Task: estimate the r2SCAN result for YbPdSn (Pnma, orthorhombic).
Answer: worst-axis resistivity scaling figure of merit ρ$_0$ × λ 23.5 ×10⁻¹⁶ Ω m²

Task: estimate the r2SCAN result for Rh$_2$PdSb (I4/mmm, tetragonal).
Answer: worst-axis resistivity scaling figure of merit ρ$_0$ × λ 10.9 ×10⁻¹⁶ Ω m²